When Ru_Ta in TaSi$_{2}$(10-12) (Si-terminated, site depth 3.3 Å) is calculated with rev-vdW-DF2, the d$_{min}$(Ru–Ta) is 3.14 Å.